Computed values

Formula, Functional, Remark, Adatom binding energy relative to the free atom (negative = bound) [eV]
isolated Mo adatom on Mo(110) with 0.25 ML of Ir substituted into the surface layer, RPBE, the same calculation in r2SCAN+rVV10 missed its lab check on metal adatoms; the added element's arrangement is assumed, -4.901
a single Co adatom on two layers of pseudomorphic Co on Cu(111), GGA-PBEsol, the same calculation in r2SCAN+rVV10 missed its lab check on metal adatoms; the added element's arrangement is assumed, -4.599
single W adatom on uncoated TiN(100), rev-vdW-DF2, the same calculation in r2SCAN+rVV10 missed its lab check on metal adatoms, -3.990
isolated Ni adatom on one pseudomorphic Ni layer grown on Ru(0001), GGA-PBEsol, the same calculation in r2SCAN+rVV10 missed its lab check on metal adatoms; it's partly embedded in the top layer; the added element's arrangement is assumed, -4.404
"single Ge adatom on bare Ge(100), with buckled dimers (p(2×2))", GGA-PBEsol, not checked against measurements, -3.600
a single Cu adatom on Ir(111) with a quarter monolayer of O, RPBE, the same calculation in r2SCAN+rVV10 missed its lab check on metal adatoms; the added element's arrangement is assumed, -2.383
a single Cu adatom on one layer of pseudomorphic Cu on Ta(110), RPBE, "the same calculation in r2SCAN+rVV10 missed its lab check on metal adatoms; the adatom is metastable, as it's lower once it enters or rearranges the surface; the adatom is partly embedded, or the surface buckles under it; the added element's arrangement is assumed", -2.724
"a single Al adatom on Si(100)-(2×1), with one Cl on each dimer atom", rev-vdW-DF2, the same calculation in r2SCAN+rVV10 missed its lab check on metal adatoms; a lower site between the capping atoms may have been missed, -1.820
isolated W adatom on W(110) with 0.25 ML of Cu substituted into the surface layer, r²SCAN+rVV10, this method missed its lab check on metal adatoms; the added element's arrangement is assumed, -6.848
"Cu/Cu(2 ML)/Co(0001) (single adatom, pseudomorphic film)", r²SCAN+rVV10, this method missed its lab check on metal adatoms; the added element's arrangement is assumed, -3.131
single Ru adatom on monolayer WS₂, HSE06+D3(BJ)//r²SCAN+rVV10, the same calculation in r2SCAN+rVV10 missed its lab check on metal adatoms, -2.437
Gd adatom on Ag(111), RPBE, the same calculation in r2SCAN+rVV10 missed its lab check on metal adatoms, -2.234